Computed values

calcium metaborate-I, n-type conduction by r²SCAN with spin–orbit coupling → absolute Seebeck coefficient S(T = 600 K) at doping level N = 1e+18 cm⁻³ -505 μV K⁻¹, absolute Seebeck coefficient S(T = 600 K) at doping level N = 1e+19 cm⁻³ -309 μV K⁻¹, absolute Seebeck coefficient S(T = 600 K) at doping level N = 1e+20 cm⁻³ -133 μV K⁻¹